Calculations on a bilayer of GaSe-type Ga2SeTe (Se-Ga-Ga-Te from the bottom) on ZrSe2 midway between AbC AccA and AbC BaaB stacking (sites lettered from the bottom, anions in capitals, strained to a common lattice) with r2SCAN+rVV10 (remark: not checked against measurements) yield an energy relative to AbC AccA stacking of 20.39 meV per unit cell, a spacing of the atomic planes bounding the van der Waals gap of 3.311 angstrom and a potential step (top vacuum minus bottom vacuum) of 378.0 mV. Calculations on a bilayer of GaSe-type Ga2SSe (S-Ga-Ga-Se from the bottom) on ZrS2 in AbC BaaB stacking (sites lettered from the bottom, anions in capitals, strained to a common lattice) with DFT (LDA) (remark: not checked against measurements) yield an energy relative to AbC AccA stacking of 18.87 meV per unit cell, a spacing of the atomic planes bounding the van der Waals gap of 2.960 angstrom, a potential step (top vacuum minus bottom vacuum) of 190.4 mV, a wavenumber of the rigid-layer shear mode of 13.1 cm^-1 and a layer-breathing phonon frequency with the layers treated as rigid of 32.5 cm^-1.